Computed values

Compound; Space group; Functional; Result
SnZnLi2O4; P2/m; hybrid DFT (HSE06); cell volume per atom 10 A^3/atom
GeW6O18; Amm2; DFT (r2SCAN); formation energy -2.2 eV atom⁻¹